{"formula": "KCd3Cl7·4H2O", "sg": "P21/m", "xc": "r2SCAN+rVV10", "hole effective mass along b [m₀]": 1.5, "hole effective mass mh* at 13° from the (001) normal [m₀]": 5.0, "effective mass of holes at 13° to the a-axis [m₀]": 42}
{"formula": "RhSnS (rhodium tin sulfide)", "sg": "P21/c, no. 14", "xc": "DFT (r2SCAN)", "effective mass of holes at an angle of 13° to [10−1] [m₀]": 0.40, "hole effective mass along b [m₀]": 0.41, "effective mass of holes at an angle of 13° to [101] [m₀]": 0.48}
{"formula": "LiVTe3O12", "sg": "P2, no. 3", "xc": "DFT (r2SCAN)", "hole effective mass along b [m₀]": 1.9, "effective mass of holes at an angle of 22° to [10−1] [m₀]": 2.2, "effective mass of holes at an angle of 19° to [101] [m₀]": 4.2}
{"formula": "RbBaPuO4 (rubidium barium plutonium oxide)", "sg": "I4mm, no. 107", "xc": "DFT (r2SCAN)", "effective hole mass parallel to the ab plane [m₀]": 3.0, "hole effective mass along [001] [m₀]": 34}
{"formula": "Li2GaBS4", "sg": "I-4, no. 82", "xc": "DFT (r2SCAN)", "effective hole mass parallel to the ab plane [m₀]": 0.95, "hole effective mass along [001] [m₀]": 0.57}
{"formula": "C9H16B9NO", "sg": "P-1", "xc": "r2SCAN+rVV10", "effective hole mass at 20 degrees from the direction perpendicular to the a–c plane [m₀]": 14}
{"formula": "AcMnO4 (actinium manganese oxide)", "sg": "I41/amd, no. 141", "xc": "r2SCAN+U", "effective hole mass parallel to the ab plane [m₀]": 14, "hole effective mass along [001] [m₀]": 0.76}
{"formula": "SrCa2ZnF8 (strontium calcium zinc fluoride)", "sg": "P2/m, no. 10", "xc": "DFT (r2SCAN)", "hole effective mass mh* at 10° from the (001) normal [m₀]": 19, "effective mass of holes at 10° to the a-axis [m₀]": 34, "hole effective mass along b [m₀]": 45}
{"formula": "LiCu3Ru2O6", "sg": "C2/m", "xc": "DFT (r2SCAN)", "hole effective mass along b [m₀]": 3.4, "effective mass of holes at 2° to the a-axis [m₀]": 5.5, "hole effective mass mh* at 2° from the (001) normal [m₀]": 9.8}
{"formula": "K2OsBr4Cl2", "sg": "C2/m, no. 12", "xc": "r2SCAN+rVV10", "hole effective mass along b [m₀]": 1.3, "hole effective mass along [001] [m₀]": 1.5}
{"formula": "Rb2ThBr4F2", "sg": "C2/m", "xc": "r2SCAN+rVV10", "effective mass of holes at an angle of 21° to [101] [m₀]": 0.67, "effective mass of holes at an angle of 17° to [10−1] [m₀]": 5.0, "hole effective mass along b [m₀]": 6.5}
{"formula": "CsCuPaTe3 (cesium copper protactinium telluride)", "sg": "Cmcm, no. 63", "xc": "r2SCAN+rVV10", "m*h,a [m₀]": 45}
{"formula": "Ag(C6H6N4)(PF6)", "sg": "P-1", "xc": "r2SCAN+rVV10", "effective mass of holes at 5° to the a-axis [m₀]": 1.2, "hole effective mass at 17° from the b axis [m₀]": 2.2}
{"formula": "Ag4AlF7 (silver aluminum fluoride)", "sg": "C2/m, no. 12", "xc": "DFT (r2SCAN)", "hole effective mass along b [m₀]": 1.7}
{"formula": "yttrium digermanate", "sg": "P-1, no. 2", "xc": "DFT (r2SCAN)", "m*h,a [m₀]": 3.8}
{"formula": "C12H12N2O16Yb2", "sg": "P-1", "xc": "r2SCAN+rVV10", "hole effective mass at 13° from the b axis [m₀]": 5.7, "effective mass of holes at 13° to the a-axis [m₀]": 10, "hole effective mass mh* at 10° from the (001) normal [m₀]": 24}
{"formula": "NaFeP2O7", "sg": "P21/c", "xc": "r2SCAN+U", "hole effective mass along [001] [m₀]": 2.1, "hole effective mass along b [m₀]": 9.9, "hole effective mass along a* [m₀]": 38}
{"formula": "CoMoTeO6", "sg": "P21212, no. 18", "xc": "r2SCAN+U+rVV10", "hole effective mass along b [m₀]": 2.9, "m*h,a [m₀]": 3.1, "hole effective mass along [001] [m₀]": 24}
{"formula": "sodium zinc orthosilicate", "sg": "Pc, no. 7", "xc": "DFT (r2SCAN)", "hole effective mass along b [m₀]": 3.3, "hole effective mass mh* at 13° from the (100) normal [m₀]": 4.3, "hole effective mass at 13° from the c axis [m₀]": 24}
{"formula": "rubidium perbromate", "sg": "Pnma, no. 62", "xc": "DFT (r2SCAN)", "hole effective mass along b [m₀]": 12, "hole effective mass along [001] [m₀]": 14, "m*h,a [m₀]": 36}
{"formula": "C7H8Cl3N", "sg": "P21/c", "xc": "r2SCAN+rVV10", "hole effective mass along b [m₀]": 16, "hole effective mass mh* at 8° from the (001) normal [m₀]": 18, "effective mass of holes at 8° to the a-axis [m₀]": 26}
{"formula": "Zn2SnSe4", "sg": "I-4", "xc": "r2SCAN+rVV10", "effective hole mass parallel to the ab plane [m₀]": 0.55, "hole effective mass along [001] [m₀]": 0.73}
{"formula": "Sr3PdAs2 (strontium palladium arsenide)", "sg": "Pnma, no. 62", "xc": "r2SCAN+rVV10", "hole effective mass along b [m₀]": 0.17, "m*h,a [m₀]": 3.0, "hole effective mass along [001] [m₀]": 4.8}
{"formula": "dimolybdenum pentoxide", "sg": "Pmmn, no. 59", "xc": "r2SCAN+U+rVV10", "m*h,a [m₀]": 1.4, "hole effective mass along [001] [m₀]": 3.9}